We ran LAK on Bi2 O6 Zn1 (P42/mnm) ((001)-plane biaxial strain: +1%) and found that its energy relative to the unstrained structure is 1.508 meV atom⁻¹ and its mean in-plane normal stress in the tension-positive convention is 1.993 GPa.
We ran DFT-PBE on gray antimony (Sb) (under uniaxial strain of +2% in the [11-20] direction) and found that its energy relative to the unstrained structure is 2.221 meV atom⁻¹ and its uniaxial stress (tension positive) is 1.176 GPa.
When Ba3 Nb2 O9 Sr1 (P-3m1) ((0001)-plane biaxial strain: +1.5%) is calculated with DFT-PBE, the energy relative to the unstrained structure is 3.807 meV atom⁻¹ and the mean in-plane normal stress in the tension-positive convention is 2.609 GPa.
We ran TPSS on Bi2RuFeO6 (R3) (+3% biaxial strain in the (0001) plane) (remark: doubtful: it includes the strain energy of another functional's geometry) and found that its energy relative to the unstrained structure is 7.231 meV atom⁻¹.
When ordered Ta0.5Nb0.5As0.5P0.5 (Cm) (under uniaxial strain of +1.5% in the [010] direction) is calculated with DFT-PBEsol, the energy relative to the unstrained structure is 2.459 meV atom⁻¹ and the uniaxial stress (tension positive) is 3.409 GPa.
When orthorhombic bismuth trisulfide ((001)-plane biaxial strain: -2.4%) is calculated with PBE+D3(BJ), the energy relative to the unstrained structure is 8.254 meV atom⁻¹ and the mean in-plane normal stress in the tension-positive convention is -2.255 GPa.
We ran REBO (force field) on a freestanding sheet of molybdenum(IV) sulfide (uniaxial Δa/a0 = -1.5%, with a the shortest lattice vector) and found that its energy relative to the unstrained structure is 2.907 meV atom⁻¹ and its uniaxial stress (tension positive) is -2.151 N/m.
We ran PET-MAD-S 1.6 (machine-learned potential) on a freestanding sheet of ordered ZrSnS0.5Se3.5 (uniaxial ΔL/L0 = +1.2% along the in-plane direction orthogonal to a shortest lattice vector) and found that its energy relative to the unstrained structure is 0.925 meV atom⁻¹ and its uniaxial stress (tension positive) is 0.599 N/m.